First-principles data

Formula, Symmetry, Case, Method, Remark, Result
tetragonal Rb4NaInLi2Te4, "I-42m, tetragonal", -, DFT (r2SCAN), -, softest optical mode frequency at q = 0 (negative if unstable) 12.25 1/cm
MnFe3Se4, P-42m, -, rev-vdW-DF2+SOC, -, net spin moment 0.03 μB per atom
tetragonal ordered In0.5Ga0.5Te, "I4/mcm, tetragonal", -, PET-MAD-S 1.6 (machine-learned potential), -, volume 30.8 Å³/atom
tetragonal Ta4Nb3W, "P4/mmm, tetragonal", uniaxially strained by -1.6% along [100], DFT-PBEsol, -, volume 17.2 Å³/atom
orthorhombic ordered Mg0.25Zn0.75O, "Pmc21, orthorhombic", strained +1.5% in shear between [010] and [001], DFT-PBEsol, -, harmonic mean of the directional hole effective masses 0.738 m0; E_strained − E_unstrained 0.319 meV atom⁻¹; shear stress 0.575 GPa
monoclinic PS3F, "Pc, monoclinic", (100)-plane biaxial strain: +2.4%, r2SCAN+D3(BJ), -, volume 22.9 Å³/atom
AuAg2S2, C2/m, -, PET-OMat-S (machine-learned potential), doubtful: it relaxed to a cell whose proportions differ from the given one's by over 8%, volume 23.4 Å³/atom
V2TiMoS8, Pmm2, -, v2-sregTM, -, electronic DOS in a window of about ±0.4 eV centered on the Fermi energy 0.462 states/eV per atom; near-EF spin polarization 22.60 %; highest spin moment of any atom 0.812 μB
C4H10F4PbS2, P21/c, -, HSE06+D3, -, volume 10.9 Å³/atom
AgCd2GaS2Se2, Cm, -, DFT (LDA), doubtful: it includes the strain energy of another functional's geometry, formation energy from the elements -0.46 eV per atom
trigonal HfVSn3S10, "P3m1, trigonal", -, DFT (LDA), -, net spin moment 0.07 μB per atom
tetragonal CuNi5Zn2, "I4/mmm, tetragonal", -, DFT (r2SCAN), -, formation energy from the elements -0.09 eV per atom
tetragonal DyPtSb, "I-4m2, tetragonal", -, PBEsol+SOC, -, electronic DOS in a window of about ±0.4 eV centered on the Fermi energy 1.835 states/eV per atom; highest spin moment of any atom 4.631 μB; max. abs. orbital moment on a single atom 2.574 μB
orthorhombic CN, "Pnnm, orthorhombic", pressurized to 16 GPa, DFT (r2SCAN), "doubtful: the k-points may have missed a band edge, or a crossing of bands", CBM effective mass 0.95 m0
tetragonal MgRuCo2C, "P4/mmm, tetragonal", (001)-plane biaxial strain: -3%, DFT-PBEsol, -, electronic DOS in a window of about ±0.2 eV centered on the Fermi energy 0.910 states/eV per atom; highest spin moment of any atom 0.000 μB; E_strained − E_unstrained 23.55 meV atom⁻¹; mean in-plane stress σ∥ (positive = tensile) -13.91 GPa
monoclinic Mo5Ru2, "C2/m, monoclinic", -, BEEF-vdW, doubtful: it includes the strain energy of another functional's geometry, formation energy from the elements 0.20 eV per atom
cubic NiInSn, "F-43m, cubic", -, DFT (r2SCAN), -, theoretical density 8.252 g cm⁻³; mean nearest-neighbour (NN) spacing 2.673 angstrom; cell parameter a 6.173 angstrom; avg. NN distance at the Ni site (8 neighbors) 2.673 angstrom
monoclinic AgCd2SbSe4, "Cm, monoclinic", -, DFT (r2SCAN), -, volume 28.5 Å³/atom
CsCu2P, I41/amd, at 0.5 GPa, B3PW91, -, calculated minimum vertical band gap 2.449 eV
cubic Ru7Al, "Fm-3m, cubic", -, optB86b-vdW, doubtful, electronic DOS in a window of about ±0.2 eV centered on the Fermi energy 1.171 states/eV per atom
cubic MoGa12, "Im-3, cubic", -, AM05, -, calculated Eg 0.00 eV
cubic UCo4Pb, "F-43m, cubic", -, optB86b-vdW+SOC, -, electronic DOS in a window of about ±0.2 eV centered on the Fermi energy 1.161 states/eV per atom
Ti2AlN, P63/mmc, +1.5% biaxial strain in the (11-20) plane, DFT (r2SCAN), -, strain along the (11-20) plane normal -0.685 %
orthorhombic Mg5Sc3, "Cmmm, orthorhombic", -, PET-OMAD-S (machine-learned potential), -, formation energy from the elements -0.02 eV per atom